a free-standing (112) film of 8 cation layers cut from tetragonal (P42/nmc) Hf0.5Zr0.5O2 (indexed on a 3.6 × 3.6 × 5.2 Å cell, Hf and Zr in alternate planes, with 3 HCl taken up on each face per 37 Å² cell) was studied in r2SCAN+rVV10 (remark: not checked against measurements; it may have no barrier to the lower form; only metastable), where its surface energy per unit area (mean of both faces, relative to the crystal and free HCl at 0 K) equals -0.32 J/m^2, its ΔE vs. bulk m-phase (P21/c) and free HCl at 0 K equals 3.9 meV per cation and its E − E_min (E_min: lowest energy found for this film) equals 57 meV per cation. Within HSE06 on r2SCAN+rVV10 geometries, a free-standing (11-20) film of 9 cation layers cut from hexagonal (P-3m1) La2O3 (indexed on a 3.9 × 3.9 × 6.1 Å cell, bare) (remark: not checked against measurements) is found to have a surface energy per unit area (mean of both faces) of 1.04 J/m^2, an energy relative to bulk hexagonal (P-3m1) phase of 298.9 meV per cation and a magnitude of the vacuum-level step across the film of 0.00 eV. a free-standing (111) slab of nonpolar orthorhombic (Pbcn) ZrO2 with 5 cation layers (indexed on a 5.0 × 5.6 × 5.2 Å cell, with 1 HF taken up on each face per 48 Å² cell) was studied in LDA on r2SCAN+rVV10 geometries (remark: not checked against measurements; the Pbcn crystal isn't quite a minimum; it may have no barrier to the lower form; only metastable), where its surface energy per unit area (mean of both faces, relative to the crystal and free HF at 0 K) equals 0.51 J/m^2. Within LDA on r2SCAN+rVV10 geometries, a freestanding (111) film of cubic-phase CeO2 (fluorite, space group Fm-3m) with a thickness of 5 cation layers (with 3 HCl taken up on each face per 51 Å² cell) (remark: not checked against measurements) is found to have a surface energy per unit area (mean of both faces, relative to the crystal and free HCl at 0 K) of -0.27 J/m^2, a ΔE relative to bulk Fm-3m fluorite and free HCl (0 K) of -87.1 meV per cation and an energy of adsorption on the initially bare film, per HCl (negative when energetically favoured) of -1.372 eV. Within one-shot HSE06 on r2SCAN+rVV10 orbitals and geometries, a freestanding (100)-oriented HfO2 thin film 4 cation layers thick, cut from the ferroelectric orthorhombic Pca2_1 phase (polar axis c, with 2 H2O taken up on each face per 25 Å² cell) (remark: the same calculation in r2SCAN+rVV10 missed its lab check) is found to have a surface energy per unit area (mean of both faces, relative to the crystal and free H2O at 0 K) of 0.02 J/m^2.